| Crystal | System | Theory | Remark | Result |
|---|---|---|---|---|
| the aqueous cleavage of the Si-Si bond of Si(SiH3)2(OH)-SiH3 (a cluster model of silicon) by HF2⁻ | 3 further explicit waters, etchant at 1 mol/L, associative path | ωB97M-V/C-PCM//B3LYP-D4 | this method missed its lab check; no saddle was found, so a constrained structure stands in for it | Gibbs free energy ΔG at 25 °C of the second transition state, in which the Si–Si bond breaks, referenced to infinitely separated reactants 73.1 kJ/mol |
| Ga silicate Ga-O bond cleavage by HCl (Ga(OH)2(H2O)-OSi(OH)3 cluster, water as solvent) | route starting with metal binding of the new group, in 1 M pre-associated etchant with 3 extra explicit solvent waters | PBE0-D3(BJ)/SMD//B3LYP-D4 | this method missed its lab check; in ωB97M-V/SMD it lies below a neighboring minimum, so is no barrier from that side; includes the metal's uptake of water; the metal may hold too few waters; forms with a further bridge, which can be much lower, were left out | relative free energy of the second transition structure (H transfer) at 25 °C, with the sum of the isolated reactants set to zero -35.2 kJ/mol |